| crystal | method | remark | shortest distance to an As atom at the transition state of the lowest-barrier hop [Å] | elevation above the unadsorbed surface's outermost atom at the activated state of the easiest hop [Å] | atoms-in-molecules (AIM) charge at the saddle point of the minimum-barrier hop [e] | absolute Hirshfeld spin moment of the adatom at the saddle point of the easiest hop [Bohr magnetons] |
|---|---|---|---|---|---|---|
| Al/InAs(110) (single adatom, bare surface) | r2SCAN+rVV10 | a lower site may have been missed | 2.62 | 1.15 | 0.61 | 0.46 |